* IrRh3Cu in Cm, #8: DFT (r2SCAN) mean bond length at the Ir site for 12-fold coordination 2.666 Å, mean bond length at the Rh site for 12-fold coordination 2.670 Å